First-principles data

formula  symmetry  system  method  remark  lowest principal value of the elastic dipole (positive if it expands the crystal) (charge 0) [eV]  middle principal value of the elastic dipole (positive if it expands the crystal) (charge 0) [eV]  highest principal value of the elastic dipole (positive if it expands the crystal) (charge 0) [eV]
4H-SiC  P63mc  C on Si's site next to interstitial C, in its lowest form at each charge  r2SCAN meta-GGA  the spin is unsure; not checked against measurements  -11.0  -4.4  21.6